## C2Nb2Sr (P2/m), -2% biaxial strain in the (010) plane
TPSS results
theoretical Eg: 0.00 eV

## LiLaAg2 (P4/mmm), +1.6% uniaxial strain along [110], other dimensions held
PBE results
theoretical Eg: 0.00 eV

## Ruddlesden-Popper O4Sr2Zr (I4/mmm), +0.8% biaxial strain in the (001) plane
HSE06@PBE results
theoretical Eg: 5.05 eV

## Cl3Cr, free-standing 2D crystal
HSE03 results
theoretical Eg: 3.82 eV

## NiPd (R-3m)
LDA results
theoretical Eg: 0.00 eV

## NbO5Ta (Pm)
PBE results
theoretical Eg: 1.78 eV

## Ga4SbP4As (R3m)
r²SCAN results
theoretical Eg: 0.00 eV

## ThCo2Ge2 (P4/nmm), spins alternating (110) planes
r²SCAN results
theoretical Eg: 0.00 eV

## cubic perovskite AlLaO3, +1.6% uniaxial strain along [111], other dimensions held
HSE06@PBE results
theoretical Eg: 5.10 eV
expt.: unstrained AlLaO3 (amorphous): band gap 5.6 eV

## GeSi (R3m), -3% biaxial strain in the (11-20) plane, other dimensions held
HSE06 results
remark: doubtful: the k-points may have missed a band edge, or a crossing of bands
theoretical Eg: 0.64 eV
expt.: Si0.5Ge0.5 (alloy, amorphous): optical gap 1.45 eV (film, hydrogenated a-Si,Ge:H, about 50 at.% Ge, glow discharge, Tauc plot)

## Ga5AlP3As3 (Pmm2), -1% uniaxial strain along [001]
HSE06@PBE results
theoretical Eg: 1.90 eV

## Ag5CuSn2 (Pm), -3.6% uniaxial strain along [001], other dimensions held
PBE+D3 results
theoretical Eg: 0.00 eV